First-principles data

the copper zirconium sulfide Cu4ZrS4 [I-42m] (+1.6% biaxial strain in the (110) plane) was studied in DFT-r2SCAN, where its lowest optical phonon at the zone centre (negative if imaginary) equals 52.81 cm⁻¹, its mean electronic relative permittivity equals 7.969 and its long-wavelength refractive index (mean over directions) equals 2.823. Ga3BP3Bi [Amm2] was studied in DFT-r2SCAN, where its lowest optical phonon at the zone centre (negative if imaginary) equals 67.56 cm⁻¹. LaCu2BiO2Se2 [P4mm] was studied in DFT (LDA), where its lowest optical phonon at the zone centre (negative if imaginary) equals 48.97 cm⁻¹. Within DFT-PBEsol, intermetallic Pd5Au2Cu [I4/mmm] is found to have a lowest optical phonon at the zone centre (negative if imaginary) of 64.17 cm⁻¹, a resistivity from phonons at 300 K (in the basal plane) of 5.080 μΩ cm, a resistivity from phonons at 300 K (along c) of 6.308 μΩ cm, an electron-phonon coupling constant λ of 0.171 and an electrons' mean free path at 300 K of 19.22 nm. Within PET-OMAD-S (machine-learned potential), LaY3Sb2Se2 [Pm] (-1% biaxial strain in the (100) plane) is found to have a lowest optical phonon at the zone centre (negative if imaginary) of 62.26 cm⁻¹. the lanthanum iron germanide LaFe2Ge2 [I4/mmm] (+1.6% uniaxial strain along [100]) was studied in HSEsol, where its lowest optical phonon at the zone centre (negative if imaginary) equals 112.5 cm⁻¹. Ba4Ge3O10 [I4/mmm] was studied in DFT-PBEsol, where its lowest optical phonon at the zone centre (negative if imaginary) equals 64.70 cm⁻¹. CsTiO6Cl [P312] was studied in DFT-r2SCAN, where its lowest optical phonon at the zone centre (negative if imaginary) equals 59.11 cm⁻¹, its mean electronic relative permittivity equals 3.610 and its long-wavelength refractive index (mean over directions) equals 1.900. Within DFT-PBEsol, the beryllium magnesium selenide BeMgSe2 [P-4m2] is found to have a lowest optical phonon at the zone centre (negative if imaginary) of 98.01 cm⁻¹, a mean electronic relative permittivity of 5.520, a long-wavelength refractive index (mean over directions) of 2.349 and a birefringence (extraordinary less ordinary index) of -0.009. Within PET-MAD-S 1.6 (machine-learned potential), FrYTe2 [P63/mmc] is found to have a lowest optical phonon at the zone centre (negative if imaginary) of 24.32 cm⁻¹. Within MACE-MPA-0 (machine-learned potential), fluorite-type NiSi2 (+1.5% biaxial strain in the (110) plane) is found to have a lowest optical phonon at the zone centre (negative if imaginary) of 245.7 cm⁻¹. intermetallic TaCu2In [Fm-3m] (+3% biaxial strain in the (110) plane, other dimensions held) was studied in DFT-PBEsol, where its lowest optical phonon at the zone centre (negative if imaginary) equals 110.9 cm⁻¹. Within PET-OMAD-S (machine-learned potential), the cadmium mercury zinc telluride Cd2HgZnTe4 [P3m1] (+4.5% shear strain between [0001] and [11-20]) is found to have a lowest optical phonon at the zone centre (negative if imaginary) of 18.86 cm⁻¹. Ti3C2N [P-3m1] was studied in DFT-r2SCAN, where its lowest optical phonon at the zone centre (negative if imaginary) equals 182.6 cm⁻¹. Within DFT-r2SCAN, the cesium silver arsenide Cs2AgAs [Cmcm] (+4.5% biaxial strain in the (001) plane) is found to have a lowest optical phonon at the zone centre (negative if imaginary) of 32.93 cm⁻¹, a mean electronic relative permittivity of 6.156 and a long-wavelength refractive index (mean over directions) of 2.481. Within DFT-HSE06, CdBe3S2Te2 [Pm] is found to have a lowest optical phonon at the zone centre (negative if imaginary) of 60.05 cm⁻¹. B4PAs2Sb [Pmm2] was studied in DFT-PBEsol, where its lowest optical phonon at the zone centre (negative if imaginary) equals 134.0 cm⁻¹. ordered MoSi0.5Ge0.5 [Pmmm] was studied in DFT-r2SCAN, where its lowest optical phonon at the zone centre (negative if imaginary) equals -133.2 cm⁻¹. Within rVV10, PbSbO2F [P2_1/m] is found to have a lowest optical phonon at the zone centre (negative if imaginary) of 45.00 cm⁻¹. Within DFT (LDA), AlS [Fmm2] is found to have a lowest optical phonon at the zone centre (negative if imaginary) of 80.47 cm⁻¹. the strontium bismuth selenide Sr3Bi2Se6 [R-3m] (-1% uniaxial strain along [1-100]) was studied in r2SCAN+D3(BJ), where its lowest optical phonon at the zone centre (negative if imaginary) equals 22.83 cm⁻¹. the potassium oxide KO3 [P2_1] was studied in DFT-PBEsol (remark: doubtful: differences from other cells or methods may come from unequal k-meshes, smearings or other settings), where its lowest optical phonon at the zone centre (negative if imaginary) equals -33.06 cm⁻¹. La4Ti3O12 [R-3] (+2.25% biaxial strain in the (0001) plane) was studied in DFT-r2SCAN, where its lowest optical phonon at the zone centre (negative if imaginary) equals 66.22 cm⁻¹, its mean electronic relative permittivity equals 5.492, its long-wavelength refractive index (mean over directions) equals 2.343 and its birefringence (extraordinary less ordinary index) equals -0.181. AlGaSb2O8 [P2] (+1% biaxial strain in the (001) plane, other dimensions held) was studied in DFT-r2SCAN, where its lowest optical phonon at the zone centre (negative if imaginary) equals 173.7 cm⁻¹, its mean electronic relative permittivity equals 4.005 and its long-wavelength refractive index (mean over directions) equals 2.001. Hg4ZnSe2Te3 [Imm2] (+3% shear strain between [001] and [010]) was studied in DFT-PBEsol, where its lowest optical phonon at the zone centre (negative if imaginary) equals 14.87 cm⁻¹. Within DFT (LDA), BaAlSb2O8 [P-3m1] is found to have a lowest optical phonon at the zone centre (negative if imaginary) of -116.2 cm⁻¹. Within DFT-HSE06, D022 NbAl3 [I4/mmm] (-1.6% biaxial strain in the (110) plane) is found to have a lowest optical phonon at the zone centre (negative if imaginary) of 186.3 cm⁻¹. Within DFT-r2SCAN, the yttrium indium scandium telluride YInSc2Te2 [P4mm] (+1.6% biaxial strain in the (001) plane, other dimensions held) is found to have a lowest optical phonon at the zone centre (negative if imaginary) of 24.59 cm⁻¹. Within DFT-r2SCAN, the cadmium platinum phosphide CdPt5P [P4/mmm] is found to have a lowest optical phonon at the zone centre (negative if imaginary) of 58.36 cm⁻¹. Within rVV10, HfZr4S3Se7 [P3m1] (+1% uniaxial strain along [11-20]) is found to have a lowest optical phonon at the zone centre (negative if imaginary) of 13.40 cm⁻¹. Within DFT-r2SCAN, Sc2O2S [P-3m1] is found to have a lowest optical phonon at the zone centre (negative if imaginary) of 197.2 cm⁻¹, a mean lattice thermal conductivity at 300 K of 15.61 W/(m K), a lattice thermal conductivity across the c axis at 300 K of 17.38 W/(m K), a lattice thermal conductivity along the c axis at 300 K of 12.06 W/(m K) and a mean lattice thermal conductivity at 300 K with a single isotope of each element of 15.75 W/(m K). the cesium potassium sodium antimonide CsKNaSb [P-3m1] (-4.5% uniaxial strain along [11-20]) was studied in DFT-PBEsol, where its lowest optical phonon at the zone centre (negative if imaginary) equals 34.92 cm⁻¹.